formula	symmetry	case	functional	result
SnGe2Si	I-42d	(100) surface	r2SCAN+rVV10	IP 5.06 eV
Tl2HgSiSe4	I-42m	-	HSE06	calculated minimum direct band gap 1.33 eV; calculated band gap including spin-orbit coupling 1.11 eV
Sc3MoN4	No. 217	-	r2SCAN	crystal density 5.47 g cm⁻³; energy above the convex hull of competing phases -35 meV per atom; atomization energy per atom 6.41 eV/atom
L12 Zr3In(211) surface	-	-	r2SCAN	surface formation energy 1.83 J/m^2